First-principles data

formula & system & theory & remark & (+2/0) charge transition level above the VBM of amorphous InGaZn$_{4}$O$_{7}$ [eV] \\
\hline
Sn on Zn's site near the interface of amorphous Al2O3 on amorphous InGaZn4O7 & 2.7 Å into the amorphous InGaZn4O7 from interface 2, at a site bonded to 4 O & HISS & one site in one model; the glass itself may hold the carrier; not converged with the cell's size; the same calculation in HSE06 missed its lab check & 2.91 \\